Relaxed structures from a DFT study of Cl on O's site next to Ta on Zr's site in ZrO2 (P21/c)

They can include metastable forms and reference structures, such as a clean host or a free molecule. Learned potentials proposed many of the starting structures, and made any amorphous part.

A periodic cell (ClO95TaZr47, charge +1, net moment 1 μB), relaxed in HSE06:
144
Lattice="-4.2653 -10.3944 -5.2491 4.2653 -10.3944 5.2491 -11.1837 5.1972 5.2491" pbc="T T T"
Zr -3.375 -10.185 -3.721
O -4.948 -9.036 -2.709
O -4.563 -11.768 -2.509
O -4.489 -6.531 -2.507
O -7.853 -9.539 -1.932
O -2.594 -14.733 -1.811
O -2.64 -9.532 -1.822
O -2.646 -4.392 -1.803
Zr -6.014 -10.552 -1.451
Zr -6.044 -5.392 -1.526
Zr -3.791 -13.221 -1.107
Zr -8.974 -7.986 -1.082
Zr -3.8 -7.995 -1.101
O -7.231 -12.065 -0.881
O -2.082 -17.342 -0.814
O -2.095 -12.113 -0.801
O -12.364 -6.924 -0.817
O -7.238 -6.919 -0.82
O -2.071 -6.946 -0.814
O -0.172 -4.007 -0.151
O -0.233 -19.546 -0.105
O -5.381 -14.298 -0.147
O -0.23 -14.334 -0.111
O -10.53 -9.136 -0.095
O -5.394 -9.119 -0.109
O -0.237 -9.146 -0.109
O -10.527 -3.934 -0.123
O -5.345 -3.904 -0.112
O -4.92 -11.628 0.118
O -10.062 -6.463 0.122
O -4.922 -6.446 0.118
O -3.068 -13.854 0.799
O -8.186 -8.698 0.763
O -3.069 -8.668 0.805
O -13.353 -3.508 0.8
O -8.203 -3.479 0.801
O -3.024 -3.428 0.818
Zr -1.167 -2.632 0.987
Zr -1.388 -17.965 1.109
Zr -6.483 -12.77 1.083
Zr -1.338 -12.775 1.1
Zr -11.643 -7.586 1.108
Zr -6.493 -7.558 1.1
Zr -1.336 -7.591 1.102
Zr -11.636 -2.394 1.084
Zr -6.494 -2.358 1.091
Cl -2.372 -0.532 1.293
Zr -4.25 -15.36 1.521
Zr 0.89 -15.388 1.524
Zr -9.401 -10.179 1.526
Zr -4.245 -10.166 1.548
Zr 0.902 -10.187 1.539
Zr 0.972 -5.053 1.529
Zr -9.401 -4.973 1.529
Zr -4.248 -4.963 1.53
Ta -4.535 0.399 1.54
O -2.508 -16.41 1.809
O -7.675 -11.274 1.803
O -2.531 -11.274 1.826
O -12.854 -6.098 1.827
O -7.689 -6.08 1.824
O -2.524 -6.062 1.803
O -7.688 -0.879 1.826
O -5.823 -14.238 2.492
O -0.665 -14.249 2.509
O -10.974 -9.068 2.517
O -0.676 -9.068 2.522
O -5.824 -9.038 2.504
O -10.981 -3.876 2.506
O -0.615 -3.933 2.483
O -5.815 -3.82 2.509
O -5.993 1.385 2.562
O -5.357 -16.903 2.737
O -10.49 -11.742 2.746
O -5.359 -11.721 2.739
O -0.203 -6.554 2.738
O -10.519 -6.539 2.744
O -5.357 -6.503 2.735
O -10.511 -1.359 2.728
O -5.352 -1.259 2.72
O -0.202 -11.74 2.755
O -8.644 -14.695 3.412
O -3.502 -14.703 3.428
O -8.646 -9.506 3.413
O -3.507 -9.507 3.433
O -8.651 -4.317 3.428
O -3.487 -4.289 3.406
O -8.674 0.85 3.432
O 1.625 -9.57 3.494
Zr -6.93 -15.793 3.719
Zr -12.054 -10.621 3.74
Zr -6.938 -10.616 3.717
Zr -1.791 -10.613 3.714
Zr -12.086 -5.419 3.722
Zr -6.935 -5.413 3.726
Zr -1.784 -5.415 3.711
Zr -12.077 -0.264 3.682
Zr -6.959 -0.229 3.752
Zr -4.691 -13.204 4.148
Zr 0.499 -13.219 4.121
Zr -4.689 -2.791 4.132
Zr -9.799 2.387 4.11
Zr -9.85 -13.223 4.161
Zr -9.841 -8.014 4.157
Zr -4.71 -8.005 4.15
Zr 0.458 -8.006 4.16
Zr -9.85 -2.832 4.159
O 2.32 -12.318 4.269
O -8.133 -12.11 4.449
O -2.971 -12.118 4.441
O -8.125 -6.916 4.442
O -3.001 -6.887 4.439
O -8.14 -1.728 4.465
O -6.276 -9.132 5.119
O -1.204 -9.107 5.146
O -6.262 -3.927 5.127
O -0.68 -6.42 5.346
O -10.967 -11.669 5.376
O -5.803 -11.658 5.359
O -0.682 -11.538 5.394
O -10.955 -6.464 5.374
O -5.807 -6.451 5.357
O -10.945 -1.294 5.364
O -5.801 -1.271 5.362
O -10.902 3.888 5.353
O -3.934 -3.459 6.013
O -9.092 1.706 6.05
O -9.098 -8.677 6.064
O -3.967 -8.653 6.053
O 1.03 -8.497 6.124
O -9.101 -3.479 6.075
Zr -7.377 -7.578 6.346
Zr -2.254 -7.517 6.337
Zr -7.358 -2.411 6.348
Zr -5.138 -10.174 6.76
Zr -5.141 -4.965 6.764
O -8.543 -6.042 7.044
O -8.573 -11.296 7.059
O -3.422 -6.04 7.066
O -8.528 -0.904 7.087
O -6.71 -9.067 7.74
O -6.712 -3.876 7.763
O -6.219 -6.533 7.97
Zr -7.812 -5.447 8.97

A periodic cell (ClO95TaZr47, net moment 2 μB), relaxed in HSE06:
144
Lattice="-4.2653 -10.3944 -5.2491 4.2653 -10.3944 5.2491 -11.1837 5.1972 5.2491" pbc="T T T"
Zr -3.384 -10.185 -3.719
O -4.945 -9.033 -2.707
O -4.565 -11.766 -2.511
O -4.491 -6.527 -2.5
O -7.85 -9.538 -1.875
O -2.599 -14.729 -1.807
O -2.637 -9.529 -1.825
O -2.653 -4.399 -1.798
Zr -6.036 -10.543 -1.452
Zr -6.047 -5.394 -1.52
Zr -3.8 -13.217 -1.107
Zr -8.976 -8 -1.086
Zr -3.804 -7.996 -1.099
O -7.229 -12.08 -0.882
O -2.077 -17.335 -0.819
O -2.1 -12.106 -0.802
O -2.072 -6.951 -0.813
O -12.368 -6.928 -0.812
O -7.238 -6.912 -0.814
O -0.233 -19.547 -0.107
O -5.385 -14.297 -0.146
O -0.235 -14.331 -0.106
O -10.538 -9.138 -0.071
O -5.396 -9.119 -0.105
O -0.232 -9.144 -0.118
O -0.177 -4.005 -0.145
O -10.53 -3.931 -0.125
O -5.351 -3.927 -0.11
O -4.925 -11.628 0.12
O -10.069 -6.457 0.123
O -4.917 -6.458 0.124
O -3.073 -13.847 0.797
O -8.197 -8.684 0.786
O -3.064 -8.678 0.8
O -13.358 -3.508 0.8
O -8.198 -3.483 0.794
O -3.027 -3.431 0.822
Zr -1.178 -2.622 0.991
Zr -1.404 -17.963 1.107
Zr -6.486 -12.77 1.082
Zr -1.342 -12.771 1.097
Zr -11.643 -7.586 1.109
Zr -6.497 -7.559 1.103
Zr -1.334 -7.594 1.105
Zr -11.642 -2.395 1.085
Zr -6.478 -2.33 1.087
Cl -2.375 -0.519 1.284
Zr -4.254 -15.359 1.52
Zr 0.884 -15.385 1.533
Zr -9.406 -10.176 1.529
Zr 0.905 -10.187 1.53
Zr 0.965 -5.052 1.536
Zr -9.396 -4.966 1.522
Zr -4.252 -4.966 1.529
Ta -4.541 0.378 1.537
Zr -4.247 -10.167 1.552
O -2.5 -16.388 1.806
O -7.677 -11.271 1.8
O -2.537 -11.28 1.835
O -12.857 -6.095 1.827
O -7.69 -6.078 1.826
O -2.526 -6.071 1.806
O -7.726 -0.904 1.859
O -5.826 -14.238 2.491
O -0.669 -14.238 2.513
O -10.978 -9.065 2.526
O -0.668 -9.077 2.505
O -5.829 -9.043 2.506
O -10.979 -3.877 2.5
O -0.62 -3.931 2.486
O -5.816 -3.835 2.506
O -6.028 1.405 2.607
O -5.341 -16.896 2.74
O -10.493 -11.742 2.747
O -5.366 -11.721 2.741
O -0.198 -11.733 2.731
O -0.206 -6.561 2.744
O -10.52 -6.54 2.743
O -5.361 -6.51 2.737
O -10.525 -1.362 2.734
O -5.357 -1.296 2.722
O -8.643 -14.7 3.415
O -3.499 -14.689 3.425
O -8.653 -9.512 3.421
O -3.507 -9.501 3.425
O -8.651 -4.315 3.428
O -3.489 -4.296 3.407
O -8.688 0.842 3.447
O 1.637 -9.571 3.481
Zr -6.927 -15.802 3.715
Zr -12.057 -10.622 3.745
Zr -6.94 -10.616 3.719
Zr -1.78 -10.61 3.721
Zr -12.086 -5.417 3.716
Zr -6.934 -5.412 3.724
Zr -1.787 -5.426 3.718
Zr -12.089 -0.259 3.687
Zr -6.948 -0.223 3.741
Zr 0.477 -13.2 4.129
Zr -4.695 -2.799 4.127
Zr -9.803 2.382 4.116
Zr -9.854 -13.226 4.161
Zr -4.692 -13.203 4.154
Zr -9.844 -8.014 4.158
Zr -4.705 -8.009 4.156
Zr 0.457 -8.027 4.174
Zr -9.845 -2.825 4.159
O 2.318 -12.324 4.26
O -8.136 -12.115 4.446
O -8.127 -6.919 4.439
O -3.013 -6.88 4.446
O -3.007 -12.077 4.461
O -8.143 -1.723 4.478
O -6.283 -9.132 5.12
O -1.233 -9.068 5.095
O -6.264 -3.929 5.127
O -0.664 -11.639 5.331
O -0.681 -6.412 5.348
O -10.962 -11.664 5.376
O -5.815 -11.657 5.364
O -10.956 -6.463 5.364
O -5.811 -6.452 5.359
O -10.948 -1.293 5.371
O -5.799 -1.27 5.362
O -10.901 3.888 5.352
O -3.935 -3.463 6.018
O -9.102 -8.674 6.067
O -3.972 -8.666 6.055
O 1.036 -8.462 6.127
O -9.098 -3.477 6.073
O -9.098 1.71 6.06
Zr -7.376 -7.581 6.345
Zr -2.231 -7.553 6.342
Zr -7.357 -2.406 6.347
Zr -5.141 -10.179 6.771
Zr -5.13 -4.973 6.767
O -8.538 -6.043 7.037
O -8.578 -11.294 7.057
O -3.417 -6.052 7.071
O -8.531 -0.9 7.09
O -6.718 -9.068 7.743
O -6.707 -3.878 7.762
O -6.218 -6.538 7.97
Zr -7.812 -5.452 8.969

A periodic cell (ClO95TaZr47, charge -2), relaxed in HSE06:
144
Lattice="-4.2653 -10.3944 -5.2491 4.2653 -10.3944 5.2491 -11.1837 5.1972 5.2491" pbc="T T T"
Zr -3.349 -10.156 -3.725
O -4.943 -9.078 -2.767
O -4.447 -11.736 -2.489
O -4.466 -6.574 -2.541
O -7.76 -9.537 -1.871
O -2.581 -14.7 -1.815
O -2.624 -9.544 -1.836
O -2.719 -4.546 -1.713
Zr -6.043 -10.625 -1.54
Zr -6.036 -5.42 -1.512
Zr -3.784 -13.228 -1.053
Zr -8.946 -8.029 -1.109
Zr -3.821 -8.023 -1.095
O -2.077 -17.315 -0.822
O -7.237 -12.097 -0.81
O -2.085 -12.098 -0.773
O -2.044 -7.015 -0.828
O -12.408 -6.896 -0.802
O -7.271 -6.949 -0.791
Ta -4.117 -3.289 -0.686
O -0.19 -19.464 -0.139
O -5.375 -14.351 -0.113
O -0.232 -14.321 -0.083
O -5.393 -9.186 -0.135
O -0.217 -9.164 -0.11
O -10.543 -9.118 -0.123
O -10.583 -3.933 -0.132
O -0.197 -3.942 -0.098
O -5.992 -4.13 0.044
O -4.919 -11.688 0.12
O -4.917 -6.603 0.104
O -10.076 -6.453 0.109
O -3.039 -13.904 0.805
O -8.212 -8.708 0.793
O -3.044 -8.732 0.783
O -2.849 -3.564 0.85
O -13.346 -3.451 0.818
O -8.376 -3.376 0.883
Zr -1.348 -17.958 1.096
Zr -6.488 -12.775 1.096
Zr -1.307 -12.757 1.124
Zr -11.634 -7.577 1.09
Zr -6.501 -7.557 1.097
Zr -1.354 -7.574 1.111
Zr -11.609 -2.364 1.116
Zr -6.495 -2.431 1.118
Zr -1.242 -2.425 1.174
Zr -4.314 -4.934 1.429
Zr -4.259 -15.38 1.53
Zr -9.402 -10.176 1.53
Zr -4.261 -10.185 1.522
Zr 0.892 -10.185 1.509
Zr -9.416 -4.97 1.535
Zr 0.919 -4.995 1.537
Zr -4.247 0.161 1.493
Zr 0.894 -15.363 1.598
O -2.505 -0.917 1.747
O -2.56 -16.506 1.806
O -2.634 -11.355 1.845
O -7.698 -11.292 1.831
O -12.837 -6.079 1.811
O -7.727 -6.072 1.829
O -2.529 -6.127 1.833
O -7.688 -0.842 1.84
O -5.867 -14.264 2.492
O -10.969 -9.053 2.515
O -5.837 -9.084 2.497
O -0.658 -9.003 2.526
O -10.997 -3.859 2.517
O -0.626 -3.857 2.542
O -5.814 1.32 2.489
O -0.71 -14.237 2.581
O -0.292 -11.593 2.585
O -5.884 -3.858 2.621
O -5.377 -16.946 2.738
O -10.5 -11.712 2.748
O -5.428 -6.573 2.747
O -10.527 -6.545 2.733
O -10.504 -1.335 2.75
O -5.339 -1.331 2.739
O -5.382 -11.743 2.75
O -0.177 -6.5 2.756
O -8.664 -14.707 3.425
O -3.571 -14.721 3.402
O -8.661 -9.533 3.447
O -3.493 -9.499 3.405
O 1.686 -9.518 3.422
O -3.479 -4.273 3.421
O -8.646 0.911 3.439
O -8.692 -4.349 3.479
Zr -6.931 -15.807 3.719
Zr -1.779 -10.671 3.687
Zr -12.061 -10.598 3.742
Zr -6.918 -10.592 3.722
Zr -12.081 -5.419 3.719
Zr -6.931 -5.414 3.725
Zr -1.823 -5.426 3.695
Zr -12.116 -0.23 3.742
Zr -6.925 -0.208 3.698
Cl 2.155 -12.401 3.965
Zr -4.704 -8.016 4.13
Zr -4.694 -2.832 4.137
Zr -9.851 2.392 4.147
Zr -4.699 -13.219 4.161
Zr -9.788 -13.147 4.164
Zr -9.841 -8.008 4.166
Zr 0.449 -8.017 4.151
Zr -9.85 -2.814 4.161
O -8.106 -6.973 4.421
O -8.12 -1.711 4.426
O -8.1 -12.099 4.457
O -3 -12.114 4.462
O -2.989 -6.914 4.453
O -1.104 -9.207 5.13
O -6.272 -9.107 5.13
O -6.273 -3.929 5.168
O -0.616 -11.801 5.318
O -10.916 -6.47 5.326
O -11.008 3.987 5.335
O -10.939 -11.629 5.372
O -5.816 -11.619 5.368
O -0.661 -6.503 5.361
O -5.787 -6.45 5.356
O -10.958 -1.259 5.377
O -5.802 -1.243 5.358
O -3.946 -8.675 6.043
O 1.215 -8.706 6.026
O -3.932 -3.481 6.039
O -9.114 -8.624 6.122
O -9.13 -3.37 6.08
O -9.104 1.749 6.06
Zr -2.223 -7.598 6.341
Zr -7.384 -7.545 6.347
Zr -7.382 -2.349 6.313
Zr -5.104 -4.98 6.746
Zr -5.132 -10.166 6.787
O -8.43 -5.863 6.883
O -8.537 -11.237 7.049
O -3.412 -6.085 7.059
O -8.528 -0.831 7.06
O -6.665 -3.799 7.745
O -6.703 -9.035 7.766
O -6.212 -6.493 7.974
Zr -7.679 -5.198 8.864

A periodic cell (ClO95TaZr47, charge +1, net moment 1 μB), relaxed in DD-r2SCAN (20.6% exact exchange):
144
Lattice="-4.2734 -10.3983 -5.2344 4.2734 -10.3983 5.2344 -11.1317 5.1992 5.2344" pbc="T T T"
Zr -3.382 -10.19 -3.708
O -4.952 -9.033 -2.694
O -4.56 -11.77 -2.508
O -4.483 -6.534 -2.502
O -7.845 -9.565 -1.916
O -2.616 -14.761 -1.781
O -2.662 -9.562 -1.79
O -2.67 -4.417 -1.767
Zr -6.033 -5.387 -1.518
Zr -6.007 -10.551 -1.448
Zr -3.791 -13.218 -1.1
Zr -8.955 -7.984 -1.081
Zr -3.798 -7.992 -1.095
O -7.202 -12.09 -0.896
O -2.066 -17.369 -0.828
O -2.077 -12.142 -0.818
O -2.052 -6.976 -0.832
O -12.318 -6.949 -0.834
O -7.205 -6.946 -0.839
O -0.237 -19.547 -0.098
O -5.378 -14.305 -0.137
O -0.239 -14.338 -0.101
O -10.51 -9.14 -0.088
O -5.388 -9.126 -0.101
O -0.246 -9.149 -0.099
O -0.181 -4.009 -0.138
O -10.507 -3.936 -0.113
O -5.34 -3.909 -0.101
O -4.902 -11.631 0.112
O -10.028 -6.462 0.117
O -4.904 -6.447 0.115
O -3.079 -13.83 0.822
O -8.177 -8.681 0.778
O -3.079 -8.642 0.828
O -13.331 -3.481 0.824
O -8.197 -3.455 0.822
O -3.035 -3.393 0.844
Zr -1.169 -2.63 0.995
Zr -1.382 -17.973 1.109
Zr -6.463 -12.778 1.083
Zr -1.332 -12.783 1.1
Zr -11.608 -7.592 1.107
Zr -6.472 -7.565 1.099
Zr -1.33 -7.597 1.102
Zr -11.6 -2.395 1.086
Zr -6.473 -2.365 1.091
Cl -2.34 -0.5 1.245
Zr -4.236 -15.369 1.518
Zr 0.889 -15.395 1.526
Zr -9.373 -10.187 1.525
Zr -4.232 -10.174 1.545
Zr 0.901 -10.192 1.538
Zr 0.968 -5.056 1.527
Zr -9.373 -4.979 1.528
Zr -4.234 -4.968 1.527
Ta -4.513 0.386 1.539
O -2.477 -16.387 1.783
O -7.634 -11.254 1.782
O -2.502 -11.25 1.801
O -12.794 -6.072 1.804
O -7.647 -6.06 1.801
O -2.494 -6.035 1.776
O -7.644 -0.851 1.801
O -5.807 -14.24 2.495
O -0.663 -14.248 2.513
O -10.943 -9.066 2.518
O -0.675 -9.065 2.525
O -5.809 -9.039 2.505
O -10.95 -3.872 2.509
O -0.614 -3.928 2.488
O -5.8 -3.821 2.511
O -5.961 1.391 2.56
O -5.328 -16.912 2.725
O -10.447 -11.746 2.737
O -5.33 -11.727 2.727
O -0.188 -11.742 2.743
O -0.188 -6.556 2.728
O -10.474 -6.541 2.733
O -5.327 -6.507 2.724
O -10.466 -1.358 2.718
O -5.327 -1.265 2.712
O -8.625 -14.722 3.426
O -3.5 -14.734 3.442
O -8.628 -9.529 3.426
O -3.507 -9.536 3.448
O -8.633 -4.342 3.442
O -3.485 -4.315 3.42
O -8.655 0.83 3.446
O 1.615 -9.591 3.506
Zr -6.898 -15.791 3.712
Zr -12.009 -10.617 3.734
Zr -6.905 -10.612 3.71
Zr -1.774 -10.611 3.707
Zr -12.04 -5.414 3.716
Zr -6.903 -5.408 3.718
Zr -1.767 -5.41 3.704
Zr -12.032 -0.254 3.678
Zr -6.928 -0.222 3.744
Zr -4.666 -13.203 4.138
Zr 0.509 -13.211 4.116
Zr -9.801 -8.009 4.149
Zr -4.686 -8.001 4.141
Zr -9.811 -2.825 4.149
Zr -4.665 -2.786 4.123
Zr -9.761 2.394 4.102
Zr -9.809 -13.219 4.153
O 2.345 -12.346 4.234
Zr 0.466 -8.002 4.154
O -8.078 -12.134 4.422
O -2.93 -12.148 4.41
O -8.071 -6.94 4.416
O -2.959 -6.916 4.407
O -8.084 -1.752 4.432
O -6.248 -9.135 5.116
O -1.187 -9.117 5.142
O -6.235 -3.929 5.122
O -5.761 -11.659 5.341
O -5.766 -6.449 5.34
O -0.656 -6.42 5.328
O -10.89 -1.29 5.347
O -5.761 -1.267 5.345
O -10.849 3.895 5.336
O -10.912 -11.667 5.359
O -0.655 -11.547 5.373
O -10.9 -6.461 5.356
O -3.919 -3.437 6.018
O -9.07 -8.652 6.074
O -3.953 -8.629 6.062
O 1.032 -8.474 6.131
O -9.073 -3.451 6.081
O -9.064 1.735 6.057
Zr -7.335 -7.582 6.335
Zr -2.229 -7.523 6.323
Zr -7.316 -2.414 6.335
Zr -5.102 -10.181 6.745
Zr -5.106 -4.969 6.748
O -8.506 -11.27 7.024
O -8.478 -6.016 7.009
O -3.37 -6.016 7.028
O -8.46 -0.873 7.046
O -6.67 -9.066 7.73
O -6.673 -3.873 7.751
O -6.167 -6.534 7.946
Zr -7.759 -5.441 8.951

A periodic cell (ClO95TaZr47, net moment 2 μB), relaxed in DD-r2SCAN (20.6% exact exchange):
144
Lattice="-4.2734 -10.3983 -5.2344 4.2734 -10.3983 5.2344 -11.1317 5.1992 5.2344" pbc="T T T"
Zr -3.389 -10.191 -3.708
O -4.946 -9.03 -2.692
O -4.558 -11.768 -2.512
O -4.483 -6.53 -2.498
O -2.618 -14.757 -1.778
O -7.839 -9.559 -1.85
O -2.657 -9.559 -1.794
O -2.674 -4.425 -1.764
Zr -6.026 -10.541 -1.45
Zr -6.034 -5.388 -1.515
Zr -3.797 -13.213 -1.102
Zr -8.955 -7.997 -1.085
Zr -3.8 -7.993 -1.095
O -7.198 -12.105 -0.899
O -2.057 -17.364 -0.836
O -2.079 -12.136 -0.821
O -12.32 -6.952 -0.83
O -2.05 -6.98 -0.833
O -7.204 -6.936 -0.832
O -0.235 -19.549 -0.1
O -5.379 -14.303 -0.138
O -0.243 -14.335 -0.097
O -10.515 -9.142 -0.067
O -5.389 -9.125 -0.097
O -0.239 -9.147 -0.109
O -0.183 -4.008 -0.135
O -10.51 -3.934 -0.116
O -5.344 -3.93 -0.102
O -4.904 -11.63 0.113
O -10.033 -6.456 0.117
O -4.896 -6.457 0.118
O -3.082 -13.823 0.818
O -8.189 -8.663 0.804
O -3.072 -8.652 0.822
O -13.333 -3.481 0.823
O -8.19 -3.463 0.812
O -3.034 -3.399 0.844
Zr -1.176 -2.62 0.996
Zr -1.394 -17.971 1.105
Zr -6.464 -12.778 1.08
Zr -1.334 -12.779 1.097
Zr -11.605 -7.592 1.107
Zr -6.474 -7.565 1.101
Zr -1.326 -7.6 1.103
Zr -11.604 -2.396 1.086
Zr -6.457 -2.341 1.086
Cl -2.341 -0.491 1.239
Zr -4.237 -15.368 1.515
Zr 0.885 -15.392 1.532
Zr -9.376 -10.184 1.526
Zr -4.231 -10.175 1.547
Zr 0.906 -10.192 1.528
Zr 0.964 -5.054 1.532
Zr -9.368 -4.973 1.52
Zr -4.234 -4.971 1.524
Ta -4.515 0.367 1.536
O -2.467 -16.366 1.778
O -2.505 -11.255 1.808
O -7.634 -11.25 1.777
O -12.795 -6.069 1.802
O -7.646 -6.057 1.803
O -2.493 -6.044 1.777
O -7.68 -0.878 1.831
O -5.808 -14.24 2.492
O -0.665 -14.236 2.515
O -10.944 -9.063 2.526
O -0.664 -9.074 2.506
O -5.812 -9.043 2.506
O -10.946 -3.873 2.502
O -0.618 -3.925 2.489
O -5.8 -3.838 2.505
O -5.998 1.415 2.602
O -5.311 -16.904 2.726
O -10.447 -11.746 2.736
O -5.335 -11.727 2.727
O -0.181 -11.735 2.719
O -0.189 -6.562 2.732
O -10.473 -6.542 2.73
O -5.328 -6.514 2.724
O -10.477 -1.36 2.722
O -5.336 -1.306 2.715
O -8.623 -14.727 3.428
O -3.494 -14.72 3.437
O -8.633 -9.537 3.435
O -3.505 -9.529 3.439
O -8.632 -4.34 3.441
O -3.485 -4.319 3.418
O 1.629 -9.592 3.49
O -8.667 0.822 3.458
Zr -6.893 -15.801 3.707
Zr -12.01 -10.618 3.737
Zr -6.906 -10.612 3.711
Zr -1.761 -10.607 3.714
Zr -12.037 -5.411 3.709
Zr -6.899 -5.407 3.715
Zr -1.767 -5.419 3.709
Zr -12.041 -0.25 3.681
Zr -6.913 -0.217 3.731
Zr -4.666 -13.202 4.142
Zr 0.492 -13.194 4.12
Zr -9.802 -8.009 4.149
Zr -4.679 -8.005 4.145
Zr -9.803 -2.818 4.147
Zr -4.668 -2.794 4.117
Zr -9.761 2.389 4.106
Zr -9.812 -13.222 4.152
O 2.346 -12.352 4.222
Zr 0.468 -8.023 4.166
O -8.079 -12.139 4.416
O -2.965 -12.108 4.426
O -8.071 -6.942 4.411
O -2.971 -6.905 4.413
O -8.084 -1.747 4.444
O -6.253 -9.136 5.115
O -1.214 -9.074 5.09
O -6.234 -3.93 5.12
O -5.771 -11.657 5.344
O -0.643 -11.644 5.312
O -10.898 -6.46 5.345
O -5.768 -6.45 5.34
O -0.655 -6.411 5.328
O -5.757 -1.266 5.345
O -10.845 3.895 5.333
O -10.904 -11.662 5.357
O -10.891 -1.289 5.351
O -3.918 -3.441 6.022
O -9.073 -8.649 6.076
O -3.955 -8.641 6.062
O 1.043 -8.438 6.129
O -9.068 -3.449 6.078
O -9.067 1.738 6.065
Zr -7.333 -7.585 6.334
Zr -2.204 -7.555 6.327
Zr -7.314 -2.409 6.333
Zr -5.095 -4.977 6.749
Zr -5.103 -10.185 6.753
O -8.509 -11.268 7.019
O -8.47 -6.016 7.001
O -3.365 -6.029 7.032
O -8.46 -0.869 7.048
O -6.676 -9.067 7.731
O -6.667 -3.875 7.749
O -6.164 -6.539 7.945
Zr -7.758 -5.445 8.949

A periodic cell (ClO95TaZr47, charge -2), relaxed in DD-r2SCAN (20.6% exact exchange):
144
Lattice="-4.2734 -10.3983 -5.2344 4.2734 -10.3983 5.2344 -11.1317 5.1992 5.2344" pbc="T T T"
Zr -3.354 -10.162 -3.713
O -4.946 -9.077 -2.751
O -4.436 -11.739 -2.487
O -4.46 -6.576 -2.536
O -2.598 -14.731 -1.788
O -7.759 -9.559 -1.846
O -2.641 -9.57 -1.809
O -2.726 -4.564 -1.697
Zr -6.03 -10.621 -1.534
Zr -6.03 -5.42 -1.506
Zr -3.777 -13.226 -1.05
Zr -8.929 -8.026 -1.106
Zr -3.814 -8.019 -1.091
O -2.055 -17.345 -0.841
O -7.205 -12.12 -0.824
O -2.064 -12.126 -0.791
O -7.239 -6.972 -0.807
O -2.025 -7.036 -0.845
O -12.357 -6.924 -0.819
Ta -4.11 -3.283 -0.678
O -0.196 -19.473 -0.129
O -5.368 -14.355 -0.107
O -0.236 -14.328 -0.075
O -5.387 -9.186 -0.125
O -0.223 -9.169 -0.101
O -10.522 -9.124 -0.115
O -10.559 -3.936 -0.123
O -0.198 -3.947 -0.093
O -5.99 -4.13 0.04
O -4.898 -11.686 0.115
O -4.901 -6.598 0.102
O -10.039 -6.454 0.105
O -3.044 -13.885 0.823
O -8.204 -8.686 0.811
O -3.047 -8.711 0.8
O -13.321 -3.427 0.838
O -2.839 -3.547 0.857
O -8.364 -3.357 0.902
Zr -1.338 -17.969 1.094
Zr -6.464 -12.781 1.094
Zr -1.297 -12.767 1.127
Zr -11.596 -7.582 1.09
Zr -6.477 -7.565 1.098
Zr -1.343 -7.58 1.109
Zr -11.57 -2.37 1.115
Zr -6.474 -2.434 1.117
Zr -1.229 -2.427 1.17
Zr -4.298 -4.93 1.423
Zr -4.245 -15.388 1.524
Zr -9.37 -10.183 1.527
Zr -4.246 -10.19 1.52
Zr 0.899 -10.194 1.506
Zr -9.383 -4.976 1.532
Zr 0.923 -5 1.532
Zr -4.23 0.159 1.489
Zr 0.898 -15.371 1.594
O -2.476 -0.896 1.724
O -2.531 -16.487 1.78
O -7.653 -11.27 1.809
O -2.601 -11.332 1.82
O -12.774 -6.053 1.786
O -7.685 -6.055 1.811
O -2.5 -6.106 1.809
O -7.642 -0.819 1.818
O -5.849 -14.264 2.492
O -10.934 -9.052 2.516
O -5.818 -9.083 2.498
O -0.653 -9.007 2.526
O -10.962 -3.857 2.519
O -0.619 -3.856 2.541
O -5.794 1.324 2.49
O -0.704 -14.241 2.582
O -0.273 -11.603 2.583
O -5.864 -3.855 2.617
O -5.346 -16.954 2.725
O -10.454 -11.717 2.736
O -5.349 -11.747 2.738
O -5.398 -6.574 2.737
O -10.48 -6.548 2.723
O -0.159 -6.505 2.742
O -10.456 -1.337 2.738
O -5.307 -1.332 2.728
O -8.643 -14.736 3.439
O -3.569 -14.749 3.41
O -3.486 -9.52 3.416
O 1.679 -9.549 3.436
O -3.471 -4.291 3.43
O -8.641 -9.559 3.459
O -8.671 -4.374 3.493
O -8.625 0.885 3.454
Zr -6.896 -15.807 3.71
Zr -1.755 -10.667 3.681
Zr -12.01 -10.596 3.734
Zr -6.884 -10.59 3.715
Zr -12.03 -5.415 3.713
Zr -6.899 -5.411 3.721
Zr -1.802 -5.421 3.684
Zr -12.064 -0.224 3.731
Zr -6.89 -0.204 3.691
Cl 2.186 -12.433 3.913
Zr -4.676 -8.011 4.12
Zr 0.464 -8.014 4.138
Zr -4.668 -2.825 4.128
Zr -9.806 2.398 4.135
Zr -4.672 -13.219 4.151
Zr -9.746 -13.147 4.154
Zr -9.797 -8.006 4.154
Zr -9.808 -2.809 4.151
O -8.041 -12.129 4.424
O -2.963 -12.136 4.433
O -8.05 -6.997 4.393
O -2.948 -6.935 4.424
O -8.061 -1.739 4.395
O -1.088 -9.206 5.123
O -6.241 -9.11 5.124
O -6.241 -3.931 5.16
O -0.592 -11.794 5.303
O -5.772 -11.621 5.349
O -10.859 -6.47 5.31
O -0.631 -6.5 5.34
O -5.744 -6.45 5.339
O -5.759 -1.241 5.34
O -10.95 3.991 5.314
O -10.88 -11.632 5.354
O -10.9 -1.257 5.356
O -3.928 -8.653 6.05
O 1.22 -8.686 6.029
O -3.916 -3.456 6.044
O -9.079 -8.605 6.121
O -9.1 -3.344 6.09
O -9.075 1.78 6.068
Zr -7.339 -7.552 6.335
Zr -2.19 -7.604 6.323
Zr -7.336 -2.355 6.3
Zr -5.065 -4.985 6.729
Zr -5.092 -10.174 6.768
O -8.36 -5.839 6.841
O -8.469 -11.219 7.01
O -3.359 -6.062 7.021
O -8.456 -0.802 7.017
O -6.657 -9.039 7.749
O -6.62 -3.795 7.732
O -6.16 -6.498 7.949
Zr -7.626 -5.197 8.847
